IrLiRb₂Cl₆ (space group I4/m) by r²SCAN (remark: doubtful) => electron effective mass 0.84 m_e
ordered MgS₀.₇₅Te₀.₂₅ (space group R3m) by LDA+U => electron effective mass 0.23 m_e
NaBr₃ (sodium tribromide) (space group P1̄) by r²SCAN (remark: doubtful) => electron effective mass 0.34 m_e
AlNbO4 (space group I-4m2) by LAK (remark: doubtful) => electron effective mass 0.63 m_e
Bi2O2ClI (space group P4mm) by r²SCAN => electron effective mass 0.38 m_e
CdNa₂KH₅ (space group Immm) by TASK => electron effective mass 0.42 m_e
InAsO4 (space group I41/a) by DFT-LDA => electron effective mass 0.21 m_e
LiMgBi (space group R-3m) by MS-PBEl => electron effective mass 0.06 m_e
SiN3Cl (space group P21/m) by r²SCAN => electron effective mass 1.30 m_e
Na₂FrI₂Br (space group Cm) by r²SCAN => electron effective mass 0.35 m_e
La₄SeS₃Po₂ (space group Cm) by r²SCAN => electron effective mass 0.61 m_e
AlCd₂AuS₄ (space group I4̄2m) by r2SCAN+rVV10+SOC => electron effective mass 0.17 m_e
YTaO4 (space group Cmc21) by r²SCAN (remark: doubtful) => electron effective mass 1.60 m_e
ScAgSO₅ (space group C2/c) by r2SCAN+D3(BJ)-ATM => electron effective mass 0.60 m_e
ZnPbSe₂ (space group P6₃mc) by r²SCAN => electron effective mass 1.05 m_e
PtK₂Te₂ (space group Cmc2₁) by r²SCAN => electron effective mass 0.52 m_e
AuCs₄RbP₂ (space group R3̄m) by DFT-LDA => electron effective mass 0.46 m_e
MoBiN₃ (space group Pmc2₁) by r2SCAN+SOC (remark: doubtful) => electron effective mass 0.85 m_e
CrLu₂O₆ (space group I4̄2m) by rev-vdW-DF2+U => electron effective mass 1.56 m_e
CuAuCdSiTe4 (space group I-4) by r²SCAN => electron effective mass 0.05 m_e
GaSc₂YN₄ (space group Pmm2) by GGA-PBEsol => electron effective mass 0.71 m_e
Na₂KH₂F (space group Amm2) by r2SCAN+D4 => electron effective mass 0.74 m_e
Ga₅Al₃Sr₂S₁₄ (space group P1) by r²SCAN => electron effective mass 0.41 m_e
BeCd4Te5 (space group I-4) by mBEEF => electron effective mass 0.12 m_e
BaAl₂S₄ (barium thioaluminate) (space group I422) by SG4 (remark: doubtful) => electron effective mass 0.60 m_e
AlNa₂I₃ (space group Immm) by GGA-PBEsol (remark: doubtful) => electron effective mass 0.32 m_e
Cs₃FrBr₄ (space group Cmmm) by GGA-PBEsol => electron effective mass 0.35 m_e
Sr₃AsBi (space group Pmmn) by r²SCAN => electron effective mass 0.23 m_e
MgGeSb₂O₈ (space group C2/m) by MVS => electron effective mass 0.34 m_e
Ca₆S₅ (space group C2/m) by r²SCAN (remark: doubtful) => electron effective mass 0.61 m_e
GdOH (space group P4/nmm) by HSE => electron effective mass 0.39 m_e
Bi₂Li₂Rb₃K (space group Pm) by r²SCAN => electron effective mass 0.14 m_e